DFT results

hydrogenation of hfac* by N₂H₄* to hfacH* and NH₂NH* on Cu(111), Hhfac: hexafluoroacetylacetone (enol), hfac: hexafluoroacetylacetonate by harmonic transition-state theory on optB88-vdW//rev-vdW-DF2 (remark: the same calculation in rev-vdW-DF2 missed its lab check on barriers; a lower minimum lies just before the saddle) => log10 of the forward reaction rate per site in s⁻¹ at unit coverages and 200 °C 7.9, log10 of the forward reaction rate per site in s⁻¹ at unit coverages and 300 °C 8.5, log10 of the forward reaction rate per site in s⁻¹ at unit coverages and 400 °C 8.9
gaseous PO2(OH), name: hydroxodioxophosphorus by ωB97X-D3(BJ) => ZPE 0.644 eV, lowest harmonic wavenumber ν̃_min 412 cm⁻¹, maximum harmonic wavenumber ν̃_max 3823 cm⁻¹
B adlayer on the Ir(211) surface, slab area 1.09 × 10⁻¹⁴ cm² per cell by r2SCAN+rVV10//rev-vdW-DF2 (remark: the surface itself rearranges; lies above a mixture of thinner and denser layers in rev-vdW-DF2) => adlayer formation energy per adsorbate at 14.6/nm², with gaseous BH₃ and H₂ as reference states -1.46 eV, adlayer formation energy per adsorbate at 16.4/nm², with gaseous BH₃ and H₂ as reference states -1.44 eV, adlayer formation energy per adsorbate at 21.9/nm², with gaseous BH₃ and H₂ as reference states -1.31 eV
aqueous conversion of [In(C8H5O4)(OH)(H2O)4]⁺ (octahedral, singlet, ligand bound by 1 carboxyl O, protonated at carboxyl O) to [In(C8H5O4)(OH)(H2O)3]⁺ (octahedral, singlet, ligand bound by 2 carboxyl O, protonated at carboxyl O), balanced by liquid water; ligand, in any protonation state: phthalate by ωB97M-V/SMD//B3LYP-D4 with no outer waters (remark: not checked against measurements) => standard free energy change ΔG° at 25 °C -2.6 kJ mol⁻¹
transfer of one H atom from adsorbed cyclo[CH(CH₂CH₃)CH₂CH₂CH₂CH₂] to the surface, giving cyclo[C(CH₂CH₃)CH₂CH₂CH₂CH₂]*, on the silicon-terminated (111) facet of CoSi₂ by optB88-vdW//rev-vdW-DF2 (remark: not checked against measurements) => reaction energy with each species adsorbed separately 0.14 eV
H atom transfer from adsorbed SiH₃Cl to the Si-terminated (112) surface of tetragonal WSi₂, leaving SiH₂Cl* by rev-vdW-DF2 (remark: this method missed its lab check; the saddle is mainly another motion than the bond's breaking) => activation barrier relative to the adsorbed reactant 0.29 eV, transition-state energy relative to the gas-phase reactant -0.04 eV
gaseous NiMe2⁺, doublet, cation of: dimethylnickel by ωB97X-D3(BJ) => ZPE 1.955 eV
SiH₃N(C(CH₃)(NCH₃))(CH₃)* on Ni-terminated δ-Ni₂Si(100) (b < a < c setting) by detailed balance with unit sticking on optB88-vdW//rev-vdW-DF2 (remark: the same calculation in rev-vdW-DF2 missed its lab check on binding energies; some starts fell apart, so it may be short-lived) => desorption rate constant at 200 °C, log10(k/s⁻¹) -9.0, desorption rate constant at 300 °C, log10(k/s⁻¹) -4.0, desorption rate constant at 400 °C, log10(k/s⁻¹) -0.6
TiBr4 adsorbed on Al-terminated Al3Ti(110) by detailed balance with unit sticking on r2SCAN+rVV10//rev-vdW-DF2 (remark: the same calculation in rev-vdW-DF2 missed its lab check on binding energies; may include the slab's own magnetism; the program warned about an electronic state) => desorption rate constant at 200 °C, log10(k/s⁻¹) -8.2, desorption rate constant at 300 °C, log10(k/s⁻¹) -3.8, desorption rate constant at 400 °C, log10(k/s⁻¹) -0.7
InGaZnO₄ quenched into the amorphous state at 270 K ps⁻¹, O atom (bonded to 1 In, 1 Ga and 1 Zn; 2.68 Å from the defect) at an O vacancy holding two H (charge 0; as two H on metals; the missing O was bonded to 2 Ga and 1 Zn; nearest metals Zn at 1.8 Å, Ga at 2.0 Å, Ga at 2.2 Å, In at 3.6 Å and Zn at 3.7 Å) by r²SCAN (remark: such values missed their lab check; a learned potential made the glass; includes a lasting rearrangement of the glass) => ¹⁷O NMR quadrupolar coupling parameter C_Q 4.80 MHz, EFG asymmetry parameter η 0.83
surface-bound AlH(CH₃)Cl on aluminum-terminated Al₃Ta(110) by RPBE//rev-vdW-DF2 (remark: the same calculation in rev-vdW-DF2 missed its lab check on binding energies) => Gibbs free energy change on adsorption (harmonic) at 200 °C and 10 Pa 0.02 eV, Gibbs free energy change on adsorption (harmonic) at 300 °C and 10 Pa 0.29 eV, Gibbs free energy change on adsorption (harmonic) at 400 °C and 10 Pa 0.56 eV
one Ag atom on free-standing graphene with a 555-777 divacancy by HSE06+rVV10 on r2SCAN+rVV10 geometries (remark: not checked against measurements) => barrier to cross the sheet from its landing position 6.39 eV
disilicon dinitride oxide (Si₂N₂O) in Cmc2₁, no. 36, Fe dopant on a Si site (Fe_Si), charge -2, spin 2, about C1 symmetry, nucleus: Si with 3 N at 1.64 to 1.75 Å and 1 O at 1.65 Å, 2.97 Å from the atom with the most spin by HSE (remark: the isotropic part lacks core polarization) => ²⁹Si A-tensor principal component of least magnitude -0.39 MHz, ²⁹Si hyperfine parameter A2 (principal values ordered by magnitude) -0.61 MHz, ²⁹Si principal hyperfine coupling constant of largest magnitude -1.93 MHz
CH₃NH₂(ads) → CH₃NH(ads) + H(ads) on NiSi(010) (Ni/Si termination, b < a < c) by rev-vdW-DF2 => stretched N-H bond length in the TS geometry (bond breaking) 1.46 Å, absolute value of the transition-state imaginary frequency, frozen slab 1171 cm⁻¹, transition-state net Bader charge of the adsorbate -0.61 e, ZPE correction to the forward barrier -0.20 eV
amorphous Al2SiO5, reaction Si-O + H2O → Si-OH + H-O of one molecule with one Si-O bond, at one 1.6 Å bond picked as typical, with the attacked Si bonded to 4 O, and the leaving O to 2 Si at an angle of 137° to the bond by rev-vdW-DF2 on r2SCAN+rVV10 geometries (remark: barely checked against measurements; a learned potential made the glass; other bonds change too; probably about 0.2 eV too low, to judge by coupled cluster on molecules; the search is unsure in glasses with a metal; the attacked bond doesn't fully break; a higher saddle may lie on the way) => ETS (vs. free gas + empty glass) 1.63 eV
gas-phase reaction Ti(OMe)3(OEt) → Ti(OMe)2(OEt) + OMe by a collision-limit estimate on ωB97M-V//PBE0-D3(BJ) (remark: not checked against measurements; unsure, as CCSD(T) disagrees) => log10(k∞,max/s⁻¹) at 200 °C -21.2, log10(k∞,max/s⁻¹) at 300 °C -13.9, log10(k∞,max/s⁻¹) at 400 °C -8.9
gaseous Ta(NtBu)Br3, name: tribromo(tert-butylimido)tantalum by binary-encounter-Bethe (BEB) theory on Hartree-Fock orbitals with an ωB97M-V threshold (remark: not checked against measurements; Hartree-Fock's electronic state may differ from DFT's) => Maxwellian electron-impact ionization rate coefficient at Te = 2 eV 6.3e-16 m³/s, Maxwellian electron-impact ionization rate coefficient at Te = 3 eV 5.4e-15 m³/s, Maxwellian electron-impact ionization rate coefficient at Te = 5 eV 3.7e-14 m³/s, Maxwellian electron-impact ionization rate coefficient at Te = 10 eV 1.9e-13 m³/s
the gas-phase ion-pair formation e⁻ + Ir(OAc)2 → Ir(OAc)⁺ + OAc⁻ + e⁻ by B2GP-PLYP-D3(BJ)//ωB97X-D3(BJ) (remark: not checked against measurements) => reaction threshold energy from thermochemistry at 0 K 9.57 eV
reaction Ru(chd)(CO)3* + O* → Ru(cyclo[CH2CHCHCHCHCH])(CO)3* + OH* on Ru(10-15), chd: 1,3-cyclohexadiene by rev-vdW-DF2 (remark: this method puts whole depositions too far uphill) => reaction energy with each species adsorbed separately -0.78 eV
amorphous indium gallium oxide (In:Ga = 2:1 in atomic ratio) with interstitial oxygen, at a site where it rests at charge 0 as a peroxide ion, with O bonded to In at 2.14 Å, In at 2.15 Å, and O bonded to In at 2.27 Å, In at 2.28 Å, In at 2.63 Å, Fermi level at the conduction band minimum, against ½O2 by r²SCAN (remark: a learned potential made the glass; not checked against measurements, and a related check on crystals missed; one site in one model; includes a lasting rearrangement of the glass) => formation energy in charge state 0 0.42 eV
m-hafnium oxide, Si dopant on a Hf site paired with a vacant O site (Si_Hf–Vac_O), energetically preferred configuration in each charge state by DD-r2SCAN (remark: its two charges lie on unlike sites or axes; not checked against measurements) => ε(0/2+) − Ev 4.53 eV, pressure coefficient of the energy separation from the VBM up to the (+2/0) level 17 meV/GPa, pressure coefficient of EC − ε(+2/0) -9 meV/GPa
gaseous AsH2(NEtMe), name: (ethylmethylamino)arsine by B2GP-PLYP-D3(BJ)//ωB97X-D3(BJ) (remark: not checked against measurements) => ionization energy without geometry relaxation 8.32 eV
Si(110):H with one Si–H bond per top-layer atom, reaction Si-H* + SiH3Cl → Si-SiH2Cl* + H2, 1.25 nm² of surface per supercell by r2SCAN+rVV10 => H-H separation at the saddle point (bond formed in the reaction) 1.04 Å, Si-Si separation at the saddle point (bond formed in the reaction) 2.55 Å, Si-H interatomic distance at the TS geometry (shorter of two bonds broken in the reaction) 1.65 Å, longer of the two scissile Si–H bond lengths in the TS geometry 1.88 Å, lower bound on the imaginary frequency of the transition state 981 cm⁻¹
pair of neutral Mo and I atoms in vacuum, zero of energy at infinitely separated atoms, lowest electronic state obtained by scalar-relativistic PBE0 (remark: not checked against measurements) => pair interaction energy at an interatomic distance of 1.4 Å 55.26 eV, pair interaction energy at an interatomic distance of 1.5 Å 36.57 eV, pair interaction energy at an interatomic distance of 1.6 Å 23.81 eV, pair interaction energy at an interatomic distance of 1.8 Å 8.988 eV, pair interaction energy at an interatomic distance of 2 Å 1.971 eV, pair interaction energy at an interatomic distance of 2.2 Å -1.205 eV
amorphous SiO2 with 1.4 free OH per nm², etch step (*O)3SiF + HCl(g) → (*O)2SiClF + *OH (HCl breaking the Si-O back bond), at the Si that starts bonded to F at 1.58, O at 1.62, O at 1.64 and O at 1.66 Å, whose 1.66 Å bond breaks, 1.45 nm² cell by HSE06-D3(BJ)//r2SCAN+rVV10 (remark: one patch of a glass that a learned potential made; one site of one small amorphous model; the surface is metastable, as it has a lower form) => computed thin-slab energy gap before the reaction step, taking surface states into account 6.88 eV, HOMO level of the slab before the etch step (E_vac = 0) -8.99 eV, LUMO level of the slab before the etch step (E_vac = 0) -2.11 eV, computed thin-slab bandgap (transition state, surface states included) 5.87 eV, computed post-reaction thin-slab bandgap (products adsorbed, surface states included) 7.14 eV
one Sb atom filling a single Si vacancy 0.6 Å beneath the Co/Si-terminated (100) facet of CoSi, optimized geometry has Sb off its nominal site by rev-vdW-DF2 (remark: this method missed its lab check on pure metals) => impurity segregation energy, E(this site) − E(same site type 4.4 Å deep) -1.97 eV
4H-SiC (P63mc) with B on 2.78% of the Si sites (1.3×10²¹ cm⁻³), periodic array of neutral dopants, site beside 4 C (hexagonal), at the undoped r2SCAN lattice, site symmetry 3m, no spin-orbit coupling by LAK on r2SCAN geometries (remark: not checked against measurements; another form is close in energy, and other methods may prefer it) => carrier group velocity at the Fermi surface divided by that of the pristine host band, corrected for the array's zone folding 1.01, spectral weight retained by the unfolded band at EF 88 %, site-projected band weight on B (Fermi surface) 2.2 %, fraction of the band on the replaced host atom prior to doping, at the Fermi surface 0.7 %
aqueous cleavage of the B-O bond of [B(OH)3-OSiH3]⁻ (a cluster model of borosilicate glass) by HF with H3O⁺, 3 further explicit waters, etchant at 1 mol/L, its parts already together, dissociative path by ωB97M-V/C-PCM//B3LYP-D4 (remark: this method missed its lab check) => overall free-energy barrier ΔG‡ (25 °C, largest climb from the reactants or any earlier minimum) 37.5 kJ mol⁻¹, log10 of the pseudo-first-order Eyring rate constant per bond in s⁻¹ at 25 °C and 1 mol/L preassociated etchant 6.2
GaN (hexagonal, P63mc) with 6.25% Sn occupancy on the Ga site (2.7×10²¹ cm⁻³), neutral dopants in a periodic supercell, undoped r2SCAN lattice parameters, without SOC by HSE06 on r2SCAN geometries (remark: not checked against measurements) => number of conduction-band electrons per donor 1, computed undoped host band gap 3.199 eV
OH on unpassivated, bare Pd(111), molecularly adsorbed at 0.95 per nm² by RPBE => d_min(O_ads-Pd_surf) 2.19 Å
magnesium oxide (MgO) in Fm-3m, no. 225, Ag dopant on a Mg site (Ag_Mg), -1 charge state, excluding phonon scattering by free carriers by HSE06 (partly with r2SCAN force constants) + T-matrix and Boltzmann transport (remark: the same calculation in r2SCAN missed its lab check on dopants that give free carriers; the defect's scattering is probably a little low) => threshold defect concentration (10% decrease in lattice thermal conductivity κ_lat, 300 K) 2.4e+19 per cm³, threshold defect concentration (50% decrease in lattice thermal conductivity κ_lat, 300 K) 3.8e+20 per cm³
Ta in Im-3m, Co on Ta's site by PBEsol on r2SCAN geometries (remark: not checked against measurements) => dissolution energy of Co, referenced to bulk Co 0.04 eV